Calculated properties

formula  symmetry  functional  remark  result
tetragonal Cs2CdBr2Cl2  I4/mmm  r²SCAN  -  r2SCAN gap without the coupling 3.44 eV
monoclinic TlAc4I5  C2/m  r2SCAN+rVV10  -  band centre from the Fermi level (filled shells, Ac 5f) -3.83 eV; electrons per atom (filled shells, I 5p) 5.1; band centre from the Fermi level (filled shells, I 5p) -4.85 eV
orthorhombic TaW  Cmmm  r²SCAN  metallic, and in good metals electrons carry most of the heat  electronic thermal conductivity by Wiedemann Franz at 300 K 96 W/(m K); bulk over shear modulus 3.32; longitudinal sound speed 4.46 km/s; transverse sound speed 2.07 km/s; mean sound speed 2.33 km/s; Debye temperature 271 K; minimum lattice thermal conductivity 0.73 W/(m K)
Zr4Ru5Al  P4/mmm  r²SCAN  -  mean Bader charge (Zr) 1.56 e; mean Bader charge (Ru) -1.58 e; mean Bader charge (Al) 1.63 e
orthorhombic K2PdTe2  Immm  r2SCAN+rVV10  -  elastic constant (C44) 13.5 GPa; elastic constant (C55) 2.7 GPa; elastic constant (C66) 18.1 GPa
monoclinic C6H8BrNO  P21/c  r2SCAN+rVV10  -  electron density of states mass 4.5 m_e; effective density of conduction states at 300 K 2.4e+20 per cm³; distance to the next conduction band 0.00 eV; hole mass 3.6 m_e; hole density of states mass 5.3 m_e; effective density of valence states at 300 K 3.1e+20 per cm³
monoclinic Hf2PtAu6  C2/m  r²SCAN  -  mean Bader charge (Hf) 1.94 e; mean Bader charge (Pt) -0.89 e; mean Bader charge (Au) -0.50 e
tetragonal Ni12InSn3  P4/mmm  r²SCAN  -  volume 13 Å³ per atom
Mg(NH3)2I2  C2/m  r2SCAN+rVV10  -  bulk modulus 16 GPa
triclinic H3BO3  P-1  r2SCAN+rVV10 shifted to the HSE06 gap  -  onset of direct absorption at 1 per μm 9.16 eV; theoretical onset above band gap 0.98 eV; onset of direct absorption at 10 per μm 9.74 eV; direct absorption at 589 nm 0.00 per μm; efficiency of an ideal solar cell 0.5 μm thick by direct absorption 0.0 %
orthorhombic Y5W2C7  Cmmm  r²SCAN  -  states at the Fermi level 0.17 per eV per atom
TiPd8Sb2  C2/m  r²SCAN  -  reflectance (450 nm) 58 %; reflectance (550 nm) 59 %; reflectance (633 nm) 59 %; reflectance (650 nm) 58 %
ZrTaC  C2/m  r²SCAN  elastically unstable  elastic constant (C11) 335 GPa; elastic constant (C12) 113 GPa; elastic constant (C13) 118 GPa; elastic constant (C22) 401 GPa; elastic constant (C23) 48.0 GPa; elastic constant (C33) 371 GPa
hexagonal Ba3Sr3As2P4  P-62m  r2SCAN+rVV10  -  electrons per atom (filled shells, P 3p) 4.5; band centre from the valence band top (filled shells, P 3p) -1.82 eV
trigonal KLiTeCl6  P312  r2SCAN+rVV10 shifted to the HSE06 gap  -  refractive index at 589 nm (across c) 2.07; refractive index at 589 nm (along c) 2.04
tetragonal Sr3Cd8Ge4  I4/mmm  r²SCAN  -  resistivity times mean free path along worst axis 117 ×10⁻¹⁶ Ω m²
cubic PdCu4Sb  F-43m  r²SCAN  -  mean Bader basin volume (Pd) 16.9 Å³; mean Bader basin volume (Cu) 11.6 Å³; mean Bader basin volume (Sb) 19.4 Å³
monoclinic Sc2Pd2Ga3Al  Cm  r²SCAN  metallic, and in good metals electrons carry most of the heat  bulk over shear modulus 2.09; longitudinal sound speed 5.38 km/s; transverse sound speed 2.91 km/s; mean sound speed 3.25 km/s; Debye temperature 377 K; minimum lattice thermal conductivity 0.95 W/(m K)
hexagonal YCoSn  P-62m  r²SCAN  -  volume 20 Å³ per atom
monoclinic Na5EuTaAs4  Cc  r2SCAN+rVV10  -  nearest neighbours (Ta–As) 2.46 Å; nearest neighbours (Na–As) 2.88 Å; nearest neighbours (Eu–As) 3.02 Å
monoclinic Zr2Te3  C2/m  r2SCAN+rVV10  -  formation energy -1.0 eV per atom
RbGdCdTe3  Cmcm  r2SCAN+rVV10  -  energy above hull 0.0 meV/atom; cohesive energy 3.59 eV/atom; density 5.76 g/cm³; formation energy with spin-orbit coupling -1.258 eV/atom
tetragonal W2FeRh9  P4/mmm  r²SCAN  -  volume 14 Å³ per atom
KMnBr5  P-1  r2SCAN+U+rVV10 shifted to the HSE06 gap  -  refractive index at long wavelengths 2.31; electronic permittivity 5.33; refractive index at 589 nm 2.57; birefringence at long wavelengths 0.275; birefringence at 589 nm 0.560; onset of direct absorption at 1 per μm 1.45 eV
rhombohedral CoIn2GeO6  R3  r2SCAN+U  -  theoretical band gap 1.8 eV
orthorhombic ZrTi2Ni  Cmcm  r²SCAN  -  formation energy -0.2 eV per atom
monoclinic GdMnTeO6  C2/c  r2SCAN+U  -  electron mass (at 29° from [101]) 2.3 m_e; electron mass (along b) 2.8 m_e; electron mass (at 5° from [10−1]) 8.8 m_e
cubic ScNi4Ag  F-43m  r²SCAN  -  site moments (Sc) -0.09 μB; site moments (Ni) 0.39 μB
YPd12Sn3  P4/mmm  r²SCAN  -  interband ε2 (0.5 eV) 45; interband ε2 (0.75 eV) 40; interband ε2 (1 eV) 55; interband ε2 (1.25 eV) 41; interband ε2 (1.5 eV) 39; interband ε2 (2 eV) 30
tetragonal VCr3Rh4  I4/mmm  r²SCAN  -  formation energy -0.2 eV per atom
monoclinic TlNBr  P21/c  r2SCAN+rVV10  -  volume 33 Å³ per atom
monoclinic SrLaN2  C2/m  r²SCAN  -  volume 20 Å³ per atom